Simulation summary

| Crystal | Space group | Functional | Result |
|---|---|---|---|
| C3S2Cl4 | Cmcm | r²SCAN+D4 | magnetic moment 0.00 μB/atom |
| TaCoP | Pnma | r2SCAN | density 11.97 g/cm³; energy above competing phases -70 meV/atom; cohesive energy 6.16 eV/atom; states at Fermi level 0.43 per eV per atom |